Calculated properties

When the CaSe(100) [Fm-3m]/GeTe(100) [Fm-3m] heterojunction, fit 2 is calculated with r2SCAN+rVV10 with HSE06 band edges, the Ev(CaSe) - Ev(GeTe) is -1.27 eV and the Ec(CaSe) - Ec(GeTe) is 1.29 eV.
We ran r2SCAN+rVV10 with HSE06 band edges on an Al3Sc(111)/rhombohedral trifluoride-type AlF3(11−20) stack and found that its barrier height ΦBn is 1.83 eV.
We ran r2SCAN+rVV10 on CaO2H2(0001) [P-3m1]/La2O3(0001) [P-3m1] and found that its interface separation energy is 0.691 J m⁻², its shortest nearest-neighbour distance across the interface is 1.65 Å and its potential step due to the interface dipole is -1.32 eV.
When Pt(110) [Fm-3m]/Sc3InN(110) [Pm-3m], fit 3 is calculated with r2SCAN+rVV10, the interface separation energy is 4.82 J m⁻², the shortest nearest-neighbour distance across the interface is 2.48 Å and the contact potential difference Φ(Pt) − Φ(Sc3InN) is 2.60 eV.
We ran r2SCAN+rVV10 on Fd-3m Ge(111) on Fm-3m HfO2(111) and found that its interface separation energy is 0.927 J m⁻², its shortest nearest-neighbour distance across the interface is 1.87 Å and its potential step due to the interface dipole is 0.0177 eV.
When TiO2(112) [I41/amd]/CaWO4(001) [I41/a] is calculated with r2SCAN+rVV10, the interface separation energy is 1.60 J m⁻², the shortest nearest-neighbour distance across the interface is 2.15 Å and the potential step due to the interface dipole is 0.968 eV.
We ran r2SCAN+rVV10 with HSE06 band edges on P63mc CdS(10-10) on P42/mnm TiO2(110) and found that its Ev(CdS) - Ev(TiO2) is 1.40 eV and its Ec(CdS) - Ec(TiO2) is 0.217 eV.
When BaF2(111) [Fm-3m]/MgB7(001) [Imma], fit 2 is calculated with r2SCAN+rVV10, the interface separation energy is 1.11 J m⁻², the shortest nearest-neighbour distance across the interface is 1.47 Å and the potential step due to the interface dipole is -2.11 eV.
Experiment gives Ag on GaP a Schottky barrier for electrons of 1.2 eV (300 K, n-type; average where reported values spread). We ran r2SCAN with HSE06 band edges on Ag on GaP(001) (remark: this method failed a lab check: a barrier's change between two contacts on one III–V crystal; this method failed a lab check: a barrier's change between two nitrides or other such compounds on Si or Ge) and found that its barrier height ΦBn is 1.43 eV and its barrier height ΦBp is 0.808 eV.
We ran r2SCAN+rVV10 with HSE06 band edges on the InP(110) [F-43m]/CuInSe2(110) [I-42d] heterojunction and found that its Ev(InP) - Ev(CuInSe2) is -0.182 eV and its Ec(InP) - Ec(CuInSe2) is 0.458 eV.
When Fm-3m ScN(100) on P2/c ScTaO4(010) is calculated with r2SCAN+rVV10, the interface separation energy is 1.06 J m⁻², the shortest nearest-neighbour distance across the interface is 2.15 Å and the potential step due to the interface dipole is -0.419 eV.
When LaYScAlO6 (space group P-1) is calculated with evGW0 from r2SCAN, the minimum direct band gap (evGW0) is 8.16 eV.